crystal, case, functional, "shortest interfacial N–Rh bond, adsorbate N to surface Rh [Å]"
N atom adsorbed on Rh(111) precovered with 1.9 methylcyclopentadienyl (MeCp) groups per nm², A = 1.57 nm², rev-vdW-DF2, 1.90